anatase HfO<sub>2</sub> / revPBE (remark: doubtful: it includes the strain energy of another functional's geometry) / relative energy (fluorite-type polymorph taken as zero): -133.5 meV/atom